Computed values

CuAlSiSe4 (I-4) by r2SCAN+rVV10 -> atomic volume 22.8 Å³ per atom
Ni11V6O26 (P-1) by r2SCAN+U -> calculated minimum direct band gap 1.79 eV
In4SbP3 (P-43m) by r2SCAN+rVV10 -> κL along the highest-κ direction at 300 K (r2SCAN, BTE) 18.63 W m-1 K-1
Tl3ScSe3 (P21/m), (102) surface by r2SCAN+rVV10 -> surface energy σ 0.27 J/m^2
scandium chromium oxide Sc3CrO6 (R-3) by hybrid DFT (HSE06) -> HSE06 BTE mean free path Λ50 at 50% thermal conductivity accumulation at 300 K 64.1 nm, proportion of heat-carrying phonon scattering due to 4-phonon interactions at 300 K (Peierls-Boltzmann equation, HSE06 hybrid functional) 2.4 %
Sc-Mo compound Sc2Mo (C2/m), start: r²SCAN by G0W0 from r2SCAN -> hot-electron lifetime at 2 eV (G0W0) 3.5 fs, G0W0 electron inelastic mean free path at 2 eV 0.7 nm, G0W0 hole lifetime at 2 eV 3.0 fs, hole IMFP at 2 eV (G0W0) 0.7 nm, G0W0 electron inelastic mean free path at 5 eV 0.2 nm
Ti2SbP (P63/mmc) by DFT (r2SCAN) -> B0 121 GPa
Na-Sn compound Na2Sn (Cmcm) by DFT (r2SCAN) -> calculated band gap Eg 0.00 eV